Computed values

Calculations on a Si atom (in a molecule with no bond to the surface; bonded to 4 O) of intact adsorbed Si(OEt)4 on amorphous SiO2 with a surface Si-CH3 density of 4.1 nm⁻² (coverage 0.69 per nm²) with PBEsol ΔSCF on r2SCAN+rVV10 geometries (remark: not checked against measurements; one small patch, and a learned potential made the glass) yield a core-level Si 2p3/2 binding-energy shift (relative to Si bonded to 4 O in gaseous Si(OEt)4) of -0.66 eV.